At the DFT (r2SCAN) level, S<sub>As</sub> (8-fold site) in KCd<sub>4</sub>As<sub>3</sub> (R-3m) (1 out of 12) shows a substitution energy E<sub>sub</sub> of -0.22 eV.
According to MACE-MPA-0 (machine-learned potential), Cu<sub>Pt</sub> (next to 2 Pt, 4 Si, 4 Ti and 2 Zr) in ZrTiPt<sub>2</sub>Si<sub>2</sub> (Pmc2<sub>1</sub>) (1 out of 8) has a substitution energy E<sub>sub</sub> of 1.47 eV.
At the MACE-MPA-0 (machine-learned potential) level, In substituting for Ge in MnGaGe (P4/nmm) (1 in 8) shows a substitution energy E<sub>sub</sub> of 0.91 eV.
According to hybrid DFT (HSE06), In<sub>Au</sub> (site 2 of 5) in TiAu<sub>9</sub> (C2/m) (1 out of 27) (remark: doubtful: it includes the strain energy of another functional's geometry) has a substitution energy E<sub>sub</sub> of -0.64 eV.
According to DFT-PBEsol, W<sub>Ti</sub> (14-fold site) in Ti<sub>3</sub>NbMn<sub>4</sub> (Pmmm) (1 out of 12) has a substitution energy E<sub>sub</sub> of -0.01 eV.
According to hybrid DFT (HSE06), Ga<sub>Si</sub> in CaPdAlSi<sub>2</sub> (I-4m2) (1 out of 18) has a substitution energy E<sub>sub</sub> of -0.03 eV.
At the PET-MAD-S 1.6 (machine-learned potential) level, Ta substituting for Nb in Ba4CaNb3O12 (Im-3m) (1 in 6) shows a substitution energy E<sub>sub</sub> of -0.60 eV.
According to DFT (r2SCAN), Br<sub>O</sub> in alpha-AgGaO<sub>2</sub> (R-3m) (1 out of 14) has a substitution energy E<sub>sub</sub> of 4.27 eV.
At the DFT (LDA) level, N substituting for C in MgHf2C (R-3m) (1 in 13) (remark: doubtful: it includes the strain energy of another functional's geometry) shows a substitution energy E<sub>sub</sub> of -2.28 eV.
At the DFT (r2SCAN) level, As substituting for P (3-fold site) in RhNiP (P31m) (1 in 9) shows a substitution energy E<sub>sub</sub> of 0.67 eV.
At the hybrid DFT (HSE06) level, Al substituting for Zn in VZn3Ga3 (R-3m) (1 in 12) shows a substitution energy E<sub>sub</sub> of 0.11 eV.
According to DFT-PBEsol, Cd<sub>Au</sub> (site 1 of 3) in La<sub>2</sub>Au<sub>4</sub>Ga<sub>3</sub>Si (C222) (1 out of 12) (remark: doubtful: it relaxed to a cell whose proportions differ from the given one's by over 8%) has a substitution energy E<sub>sub</sub> of 0.52 eV.
At the r²SCAN+rVV10 level, Pb substituting for Ge (next to 1 Ge and 4 Rh) in Y2IrRh3Ge4 (C222) (1 in 12) shows a substitution energy E<sub>sub</sub> of 1.98 eV.
At the DFT-PBEsol level, Ge<sub>Sb</sub> in Pd<sub>7</sub>SnSb<sub>2</sub> (Fmmm) (1 out of 6) shows a substitution energy E<sub>sub</sub> of -0.21 eV.
At the DFT (LDA) level, Al<sub>Zn</sub> (site 4 of 5) in CdZn<sub>5</sub>O<sub>6</sub> (Pm) (1 out of 10) (remark: doubtful: it includes the strain energy of another functional's geometry) shows a substitution energy E<sub>sub</sub> of -3.43 eV.
According to DFT-PBEsol, Y substituting for Zr (next to 4 Co and 3 Ni) in Zr4CoNi3 (Pmm2) (1 in 16) has a substitution energy E<sub>sub</sub> of 0.61 eV.
According to rev-vdW-DF2, Sn<sub>Ga</sub> (next to 1 As and 3 P) in InGa<sub>3</sub>P<sub>3</sub>As (Amm2) (1 out of 12) (remark: doubtful: it includes the strain energy of another functional's geometry) has a substitution energy E<sub>sub</sub> of 1.40 eV.
According to hybrid DFT (HSE06), Mg<sub>Sc</sub> in ScBiRu<sub>2</sub>O<sub>6</sub> (R3) (1 out of 4) (remark: doubtful: it includes the strain energy of another functional's geometry) has a substitution energy E<sub>sub</sub> of 3.15 eV.
According to DFT-PBEsol, Si substituting for Ge in chalcopyrite ZnGeAs2 (I-42d) (1 in 10) has a substitution energy E<sub>sub</sub> of -0.17 eV.
At the rVV10 level, Cl<sub>Te</sub> in skippenite (Bi<sub>2</sub>Se<sub>2</sub>Te) (1 out of 7) (remark: doubtful) shows a substitution energy E<sub>sub</sub> of -1.05 eV.
At the DFT (LDA) level, Zn<sub>Al</sub> in Mg<sub>2</sub>Al<sub>2</sub>Se<sub>5</sub> (P-3m1) (1 out of 8) (remark: doubtful: it includes the strain energy of another functional's geometry) shows a substitution energy E<sub>sub</sub> of 1.12 eV.
According to PET-MAD-S 1.6 (machine-learned potential), Ti substituting for Zr in K2PbZrTe4 (P2/m) (1 in 4) has a substitution energy E<sub>sub</sub> of 1.17 eV.
According to DFT (LDA), In substituting for Ag (site 3 of 3) in CaAg6Al6 (C2/m) (1 in 12) (remark: doubtful: it includes the strain energy of another functional's geometry) has a substitution energy E<sub>sub</sub> of 0.82 eV.
At the hybrid DFT (HSE06) level, Ca<sub>Nb</sub> (site 2 of 2) in NbSe<sub>2</sub> (P6<sub>3</sub>/mmc) (1 out of 12) (remark: doubtful: it includes the strain energy of another functional's geometry) shows a substitution energy E<sub>sub</sub> of 1.01 eV.
At the r²SCAN+SOC level, Zn substituting for Ag in delafossite AgAlO2 (R-3m) (1 in 7) (remark: doubtful: it includes the strain energy of another functional's geometry) shows a substitution energy E<sub>sub</sub> of 0.16 eV.
At the DFT (r2SCAN) level, Ga<sub>Zn</sub> (next to 4 Se) in Hg<sub>4</sub>Zn<sub>2</sub>Se<sub>3</sub>Te<sub>3</sub> (P3m1) (1 out of 6) shows a substitution energy E<sub>sub</sub> of 0.86 eV.
At the WC level, Bi<sub>Sn</sub> (3-fold site) in Sn<sub>2</sub>Ge<sub>4</sub>SeTe<sub>5</sub> (P3m1) (1 out of 6) (remark: doubtful: it includes the strain energy of another functional's geometry) shows a substitution energy E<sub>sub</sub> of 0.76 eV.
According to r²SCAN-L, a Bi-on-Al substitution in AgAlTe2 (I-42d, #122) (1-in-8 replacement) (remark: doubtful: it includes the strain energy of another functional's geometry) has a substitution energy E<sub>sub</sub> of 1.63 eV.
According to r²SCAN+D3(BJ), Lu<sub>Pt</sub> (site 2 of 3) in Pt<sub>3</sub>Al (P4/mbm) (1 out of 24) has a substitution energy E<sub>sub</sub> of -1.90 eV.
According to DFT (r2SCAN), Cd<sub>Cu</sub> in Hf<sub>3</sub>Cu<sub>2</sub>Zn<sub>3</sub> (P-62m) (1 out of 6) has a substitution energy E<sub>sub</sub> of 1.09 eV.
At the hybrid DFT (HSE06) level, Fe substituting for Ir in Ir2Rh7 (P-31m) (1 in 6) (remark: doubtful: it includes the strain energy of another functional's geometry) shows a substitution energy E<sub>sub</sub> of -0.54 eV.
At the SevenNet-l3i5 (machine-learned potential) level, Sc<sub>Fe</sub> in FeB (Cmcm) (1 out of 12) shows a substitution energy E<sub>sub</sub> of 0.49 eV.